Simulation summary

transition-state theory on rev-vdW-DF2//r²SCAN+rVV10 run on pristine Ru(0001), bis(hexafluoroacetylacetonato)copper adsorbed, 1.57 nm² supercell, gas pressure 10 Pa (remark: this method missed its lab check on desorption; crowded by its periodic images; the adsorbed molecule has a nearly broken bond) finished: base-10 logarithm of the equilibrium fractional coverage of the intact adsorbate at 250 °C, without reactions = 0.0
transition-state theory on rev-vdW-DF2//r²SCAN+rVV10 run on OH-terminated α-cristobalite SiO2(101) (single silanols, 4.9 OH/nm²), reaction O-H* + HfCp(NMe2)3 → O-Hf(C5H5)(NMe2)2* + HNMe2 (HfCp(NMe2)3 = (cyclopentadienyl)tris(dimethylamido)hafnium), 1.63 nm² supercell, gas pressure 10 Pa (remark: this method missed its lab check on sticking probabilities; a lower path may exist) finished: Arrhenius E_a of the reaction from the adsorbed state at 250 °C = 0.03 eV, log10[k(250 °C)/s⁻¹] for the adsorbed precursor state reacting = 12.5, log10 k_r (reverse reaction, k_r in s⁻¹) at 250 °C = 6.4, log10 of the reactive sticking coefficient at 250 °C = 0.0
RPBE//r²SCAN+rVV10 run on pristine Cu(110), MoO2Cl2 adsorbed, supercell area of 1.08 nm² (remark: not checked against measurements; a structure isn't fully relaxed) finished: non-dissociative adsorption energy (negative if bound) = -0.40 eV
transition-state theory on optB88-vdW//r²SCAN+rVV10 run on bare Pt(111), reaction C6H9* + H2 → hexyne + H* at a full inhibitor layer of 3-hexyne (bound by hexyne → C6H9* + ½ H2; 3.0 per nm²), 1.67 nm² cell, gas at 10 Pa (remark: r2SCAN+rVV10 missed its lab check on layers' densities and losses) finished: Arrhenius E_a of the reaction from the adsorbed state at 250 °C = 0.85 eV, log10[k(250 °C)/s⁻¹] for the adsorbed precursor state reacting = 2.2, log10 k_r (reverse reaction, k_r in s⁻¹) at 250 °C = -0.6, Arrhenius activation energy for desorption of the gaseous product at 250 °C = 1.93 eV, log10 of the rate coefficient for desorption of the gaseous product in s⁻¹ at 250 °C = 1.9, log10 of the reactive sticking coefficient at 250 °C = -9.9
transition-state theory on optB88-vdW//r²SCAN+rVV10 run on bare TiN(100), bis(ethylcyclopentadienyl)ruthenium adsorbed on a full inhibitor layer of p-toluidine (bound by toluidine → C7H8N* + ½ H2; 5.6 per nm²), 1.78 nm² cell (remark: not checked against measurements; with estimated vibrations) finished: log10 of the rate coefficient for molecular desorption in s⁻¹ at 150 °C = 10.6, log10 of the rate coefficient for molecular desorption in s⁻¹ at 250 °C = 12.1, log10 of the rate coefficient for molecular desorption in s⁻¹ at 350 °C = 13.0
r²SCAN+rVV10 run on amorphous HfO2 with 6.7 OH per nm², reaction O-H* + HfCl4 → O-HfCl3* + HCl at a full inhibitor layer of butyltrihydroxysilane (bound by Si(nBu)(OH)3 + OH* → SiC4H11O3* + H2O; 4.2 per nm²), 1.19 nm² cell (remark: not checked against measurements; one patch of a glass that a learned potential made; other bonds change too; the reference layer relaxed to a lower form) finished: overall energy change of reaction from isolated reactants to isolated products = 0.17 eV
transition-state theory on ωB97M-V//r²SCAN+rVV10 run on β-Si3N4(0001) with 6.0 OH and 6.0 NH per nm², carrying the product of O-H* + Ru(dmpd)2 → O-Ru(dmpd)* + Hdmpd, reaction Ru(dmpd)* + H2 → RuH(dmpd)* + H* (with that H on an atom that held the fragment), 1.50 nm² supercell, gas pressure 10 Pa (remark: not checked against measurements; the precursor's own reaction is doubtful; the slab has a lower form) finished: log10[k(250 °C)/s⁻¹] for the adsorbed precursor state reacting = 6.8
transition-state theory on r²SCAN+rVV10 run on pristine Mo(110), reaction Mo(CO)6 → Mo(CO)6* (between the inhibitors) at a full inhibitor layer of (dimethylamino)trimethylsilane (bound by SiMe3(NMe2) → SiC5H14N* + ½ H2; 2.0 per nm²), 1.54 nm² supercell, gas pressure 10 Pa (remark: not checked against measurements; from a constrained structure, not a true saddle; its electronic state is in doubt; the inhibitors move aside, over an unknown barrier; the top may be a constrained point on the way into the layer; with estimated vibrations) finished: log10 of the attempt frequency for reaction from the adsorbed state in s⁻¹ at 250 °C = 9.4, log10[k(250 °C)/s⁻¹] for the adsorbed precursor state reacting = 5.1
transition-state theory on optB88-vdW//r²SCAN+rVV10 run on amorphous Al2O3 surface bearing 7.2 OH groups per nm², reaction [C2H5O]* + Mo(NtBu)2(NMe2)2 → NMe2* + [C2H5O]Mo(NtBu)2(NMe2) (Mo(NtBu)2(NMe2)2 = bis(tert-butylimido)bis(dimethylamido)molybdenum) at a full inhibitor layer of ethanol (bound by EtOH + OH* → C2H5O* + H2O; 5.4 per nm²), less one molecule per cell,, 1.11 nm² supercell, gas pressure 10 Pa (remark: not checked against measurements; from a constrained structure, not a true saddle; one patch of a glass that a learned potential made; the constraint may raise the top; the slab has a lower form; with estimated vibrations) finished: log10 of the reactive sticking coefficient at 250 °C = -15.3
RPBE//r²SCAN+rVV10 run on amorphous RuO2 film on Ru(0001) bearing 3.8 OH/nm² (model of the native oxide on Ru), pentakis(dimethylamido)tantalum adsorbed, supercell area of 1.57 nm² (remark: not checked against measurements; its electronic state is in doubt; one patch of a glass that a learned potential made) finished: non-dissociative adsorption energy (negative if bound) = 0.61 eV
transition-state theory on r²SCAN+rVV10 (no better than guessing on published processes) run on bare Cu(111) surface relative to amorphous SiO2 with 4.1 OH nm⁻², initial uptake of tris(tert-butoxy)(hydroxy)silane with no inhibitor, under 10 Pa of precursor (remark: this method missed its lab check on sticking probabilities; first steps on ideal surfaces, not a film's selectivity; one patch of a glass that a learned potential made; the limits are for a further step that takes 1 s or no time; the slab has a lower form; this approach missed its lab check on selectivity) finished: lower bound on log10 of the ratio of uptake rates, Cu(111) to SiO2, at 150 °C = -0.1, lower bound on log10 of the ratio of uptake rates, Cu(111) to SiO2, at 250 °C = 4.2, lower bound on log10 of the ratio of uptake rates, Cu(111) to SiO2, at 350 °C = 3.9, upper estimate of log10 of the uptake rate on Cu(111) relative to SiO2 at 150 °C = 4.1, upper estimate of log10 of the uptake rate on Cu(111) relative to SiO2 at 250 °C = 5.6, upper estimate of log10 of the uptake rate on Cu(111) relative to SiO2 at 350 °C = 5.7
HSE06-D3(BJ)//r²SCAN+rVV10 run on Si(110) surface with each topmost Si atom capped by one hydrogen atom, reaction GeCl4 → GeCl3* + Cl* (opening one of the surface's Si-Si bonds), supercell area of 1.25 nm² (remark: not checked against measurements) finished: energy of the adsorbed products relative to the separated reactants = 0.35 eV